Sr4CaMg2 [R-3m]
functional: r²SCAN
spectral reflectance R(λ) at 450 nm: 52 %
spectral reflectance R(λ) at 550 nm: 61 %
spectral reflectance R(λ) at 633 nm: 70 %
spectral reflectance R(λ) at 650 nm: 70 %

ScTi4S8 [R-3m]
functional: r²SCAN
spectral reflectance R(λ) at 450 nm: 20 %
spectral reflectance R(λ) at 550 nm: 42 %
spectral reflectance R(λ) at 633 nm: 40 %
spectral reflectance R(λ) at 650 nm: 39 %

Sc5RuIn4 [P4/mmm]
functional: r²SCAN
spectral reflectance R(λ) at 450 nm: 50 %
spectral reflectance R(λ) at 550 nm: 51 %
spectral reflectance R(λ) at 633 nm: 50 %
spectral reflectance R(λ) at 650 nm: 50 %

Sc6NS5 [C2/m]
functional: r²SCAN
spectral reflectance R(λ) at 450 nm: 13 %
spectral reflectance R(λ) at 550 nm: 39 %
spectral reflectance R(λ) at 633 nm: 54 %
spectral reflectance R(λ) at 650 nm: 56 %

La2IrPt4Ga3 [P-4m2]
functional: r²SCAN
spectral reflectance R(λ) at 450 nm: 46 %
spectral reflectance R(λ) at 550 nm: 54 %
spectral reflectance R(λ) at 633 nm: 60 %
spectral reflectance R(λ) at 650 nm: 61 %

Ti2CrNi9 [P4/mmm]
functional: r²SCAN
spectral reflectance R(λ) at 450 nm: 68 %
spectral reflectance R(λ) at 550 nm: 65 %
spectral reflectance R(λ) at 633 nm: 65 %
spectral reflectance R(λ) at 650 nm: 65 %

LaNiAs [P-6m2]
functional: r²SCAN
spectral reflectance R(λ) at 450 nm: 38 %
spectral reflectance R(λ) at 550 nm: 42 %
spectral reflectance R(λ) at 633 nm: 45 %
spectral reflectance R(λ) at 650 nm: 44 %

Sc5Ga5Al2 [C2/m]
functional: r²SCAN
spectral reflectance R(λ) at 450 nm: 50 %
spectral reflectance R(λ) at 550 nm: 51 %
spectral reflectance R(λ) at 633 nm: 53 %
spectral reflectance R(λ) at 650 nm: 53 %

ScRhIr2B [P4/mmm]
functional: r²SCAN
spectral reflectance R(λ) at 450 nm: 55 %
spectral reflectance R(λ) at 550 nm: 49 %
spectral reflectance R(λ) at 633 nm: 50 %
spectral reflectance R(λ) at 650 nm: 50 %

TaNb6In [Pm-3]
functional: r²SCAN
spectral reflectance R(λ) at 450 nm: 58 %
spectral reflectance R(λ) at 550 nm: 61 %
spectral reflectance R(λ) at 633 nm: 62 %
spectral reflectance R(λ) at 650 nm: 62 %

NbV2W2 [R-3m]
functional: r²SCAN
spectral reflectance R(λ) at 450 nm: 55 %
spectral reflectance R(λ) at 550 nm: 59 %
spectral reflectance R(λ) at 633 nm: 60 %
spectral reflectance R(λ) at 650 nm: 60 %

Ca2Pd3Ga4Si [P-4m2]
functional: r²SCAN
spectral reflectance R(λ) at 450 nm: 50 %
spectral reflectance R(λ) at 550 nm: 59 %
spectral reflectance R(λ) at 633 nm: 65 %
spectral reflectance R(λ) at 650 nm: 66 %

Y2CoNiC [P4/mmm]
functional: r²SCAN
spectral reflectance R(λ) at 450 nm: 46 %
spectral reflectance R(λ) at 550 nm: 47 %
spectral reflectance R(λ) at 633 nm: 49 %
spectral reflectance R(λ) at 650 nm: 50 %

Co2Ir [Immm]
functional: r²SCAN
spectral reflectance R(λ) at 450 nm: 61 %
spectral reflectance R(λ) at 550 nm: 64 %
spectral reflectance R(λ) at 633 nm: 65 %
spectral reflectance R(λ) at 650 nm: 65 %

ZrCr5P3 [P21/m]
functional: r²SCAN
spectral reflectance R(λ) at 450 nm: 51 %
spectral reflectance R(λ) at 550 nm: 54 %
spectral reflectance R(λ) at 633 nm: 56 %
spectral reflectance R(λ) at 650 nm: 56 %

GdZnIn [P63/mmc]
functional: r²SCAN
spectral reflectance R(λ) at 450 nm: 46 %
spectral reflectance R(λ) at 550 nm: 49 %
spectral reflectance R(λ) at 633 nm: 52 %
spectral reflectance R(λ) at 650 nm: 53 %

MgZr6In [Pm-3]
functional: r²SCAN
spectral reflectance R(λ) at 450 nm: 63 %
spectral reflectance R(λ) at 550 nm: 63 %
spectral reflectance R(λ) at 633 nm: 65 %
spectral reflectance R(λ) at 650 nm: 66 %

Sr3Mn2RhO9 [P-3m1]
functional: r²SCAN+U
spectral reflectance R(λ) at 450 nm: 18 %
spectral reflectance R(λ) at 550 nm: 23 %
spectral reflectance R(λ) at 633 nm: 31 %
spectral reflectance R(λ) at 650 nm: 30 %

beta-V4As3
functional: r²SCAN
spectral reflectance R(λ) at 450 nm: 44 %
spectral reflectance R(λ) at 550 nm: 46 %
spectral reflectance R(λ) at 633 nm: 48 %
spectral reflectance R(λ) at 650 nm: 49 %

YMgNiCu [F-43m]
functional: r²SCAN
spectral reflectance R(λ) at 450 nm: 43 %
spectral reflectance R(λ) at 550 nm: 67 %
spectral reflectance R(λ) at 633 nm: 63 %
spectral reflectance R(λ) at 650 nm: 63 %

BaMg2Au2Ga2 [R-3m]
functional: r²SCAN
spectral reflectance R(λ) at 450 nm: 43 %
spectral reflectance R(λ) at 550 nm: 48 %
spectral reflectance R(λ) at 633 nm: 55 %
spectral reflectance R(λ) at 650 nm: 55 %

Pd7As [Fm-3m]
functional: r²SCAN
spectral reflectance R(λ) at 450 nm: 63 %
spectral reflectance R(λ) at 550 nm: 67 %
spectral reflectance R(λ) at 633 nm: 67 %
spectral reflectance R(λ) at 650 nm: 68 %

C14 MoBe2 [P63/mmc]
functional: r²SCAN
spectral reflectance R(λ) at 450 nm: 59 %
spectral reflectance R(λ) at 550 nm: 58 %
spectral reflectance R(λ) at 633 nm: 62 %
spectral reflectance R(λ) at 650 nm: 62 %

Sr3AlGe3 [C2/m]
functional: r²SCAN
spectral reflectance R(λ) at 450 nm: 45 %
spectral reflectance R(λ) at 550 nm: 45 %
spectral reflectance R(λ) at 633 nm: 44 %
spectral reflectance R(λ) at 650 nm: 43 %